compound; case; functional; remark; Bader effective charge of gallium in the ground state [e]; net Bader charge of the core-ionized gallium atom, core-hole charge included [e]
β-Ga2O3(010) fluorinated with 2.9 terminal F and 8.7 bridging F per nm²; "surface Ga atom (bonded to 2 O and 2 F, and to Cl of the adsorbate; 1.2 Å below the adsorbate-free surface's top heavy atom) beside reacted HfCl4 (split into Cl3Hf (on F and Ga) and Cl (on Ga)), adsorbate coverage of 0.73 per nm²"; r²SCAN on r²SCAN+rVV10 geometries; "the surface is metastable, as it has a lower form; other products may be lower"; 1.94; 2.30